Simulation summary

Crystal	Space group	Theory	Result
MgTiNb	Cmme, orthorhombic	DFT-r2SCAN	ΔHf 0.0 eV atom⁻¹
Sc₁₂MgCo₅	Immm, orthorhombic	DFT-r2SCAN	Sc 3d contribution to N(EF) in states per eV per Sc atom 0.78; Co 3d contribution to N(EF) in states per eV per Co atom 0.43